Simulation summary

With r2SCAN+SOC, we obtain for a neutral Ca vacancy defect (Vac(Ca)) in CaGa4Sr (#216) (48-atom cell) (remark: doubtful) a density of states within about 0.4 eV of the Fermi level of 0.497 states/eV per atom.
With r2SCAN meta-GGA, we obtain for a Cd atom occupying an Y lattice site (Cd(Y)) in YB4 (yttrium tetraboride) (#127) (1 in 8) a density of states within about 0.4 eV of the Fermi level of 0.118 states/eV per atom.
With r2SCAN+rVV10, we obtain for CoNi2Zn (I4/mmm) a density of states within about 0.4 eV of the Fermi level of 0.749 states/eV per atom, a spin polarisation near the Fermi level of -62.45 % and a largest spin moment on one atom of 1.982 μB.
With DFT (PBEsol), we obtain for a neutral Cr-on-Ni antisite in BaCrNiAs2 (I-4m2) (25-atom cell) (remark: doubtful) a density of states within about 0.4 eV of the Fermi level of 0.588 states/eV per atom, a spin polarisation near the Fermi level of 21.03 %, a net spin moment of the cell of 7.467 μB and a largest spin moment on one atom of 2.033 μB.
Calculations on C8Hf3Ta3W2 (#10) with r2SCAN meta-GGA yield a density of states within about 0.4 eV of the Fermi level of 0.284 states/eV per atom and an energy of mixing from Ta3WC4 and Hf3WC4 in the R-3m structure of -8.164 meV/atom.
Calculations on a Cu atom occupying an Al lattice site (Cu(Al)) (site 1 of 2) in D022 titanium trialuminide (1 in 27) with HSE06 hybrid DFT yield a density of states within about 0.4 eV of the Fermi level of 0.392 states/eV per atom.
Calculations on Pb substituting for Sn in Pd5SnSe (P4/mmm) (1 in 4) with r2SCAN meta-GGA yield a density of states within about 0.4 eV of the Fermi level of 0.543 states/eV per atom.
Calculations on a neutral Mn vacancy defect (Vac(Mn)) in CeMnSi (#129) (24-atom cell) with HSE06 hybrid DFT yield a density of states within about 0.4 eV of the Fermi level of 0.747 states/eV per atom.
Calculations on a neutral Ni vacancy defect (Vac(Ni)) (site 1 of 2) in CrNi2Rh (#22) (32-atom cell) with DFT (PBEsol) yield a density of states within about 0.4 eV of the Fermi level of 1.220 states/eV per atom, a spin polarisation near the Fermi level of 1.61 %, a net spin moment of the cell of 0.228 μB and a largest spin moment on one atom of 1.473 μB.
With MS1, we obtain for Ag4Au10HfZr (#65) a density of states within about 0.4 eV of the Fermi level of 0.339 states/eV per atom.
Calculations on neutral antisite Mo on the Ir sublattice (Mo(Ir)) in CuIrMo6 (#200) (32-atom cell) with r2SCAN meta-GGA yield a density of states within about 0.4 eV of the Fermi level of 0.905 states/eV per atom.
With r2SCAN meta-GGA, we obtain for Ge5Ni5Pt3Si3 (#8) a density of states within about 0.4 eV of the Fermi level of 0.309 states/eV per atom.